{"formula": "Sr3SSe2", "sg": "Immm, No. 71", "xc": "r²SCAN", "hole mass (harmonic mean over directions) [m_e]": 0.496}
{"formula": "BaNi4Ga6", "sg": "P-6m2, No. 187", "case": "neutral Ba-on-Ga antisite (11-fold site), supercell size: 33 atoms, reference: pure elements", "xc": "HSE06", "remark": "doubtful: it includes the strain energy of another functional's geometry", "formation energy [eV]": 2.87}
{"formula": "Au3Sn3Bi(0001)", "sg": "R-3, No. 148", "case": "12.1 Å slab", "xc": "HISS", "calculated band gap [eV]": 0.00}
{"formula": "Nb3B2", "sg": "P4/mbm", "case": "(101) surface, 8.7 Å film", "xc": "r2SCAN+SOC", "remark": "doubtful: it includes the strain energy of another functional's geometry", "surface energy [J/m²]": 3.45}
{"formula": "Sb2AsS2", "sg": "C2/m, No. 12", "case": "Pd-for-S substitution (3-fold site), 1/12 substitution", "xc": "rev-vdW-DF2", "remark": "doubtful: it includes the strain energy of another functional's geometry", "substitution energy [eV]": 1.08}
{"formula": "Ra2TeF2", "sg": "I4/mmm", "case": "(100) surface, 8.9 Å film", "xc": "HLE16", "calculated smallest direct gap [eV]": 0.993}
{"formula": "Ga3P2As(010)", "sg": "Cc, No. 9", "case": "17.5 Å slab", "xc": "r²SCAN", "surface energy [J/m²]": 0.82}
{"formula": "Co5Pt6Cu", "sg": "Cmmm", "xc": "PET-OMat-S (machine-learned potential)", "volume [Å³ per atom]": 13.5}